Simulation summary

TlSbZr2O6 (space group Amm2), on the lattice of TlSbTi2O6 by DFT-PBEsol (remark: doubtful) -> hole eff. mass (directional harmonic avg.) 0.656 m0
Sn6In3PdAu2 (space group Cm), biaxial ε_∥ = +0.75%, (100) plane by DFT-PBEsol -> theoretical band gap E_g 0.00 eV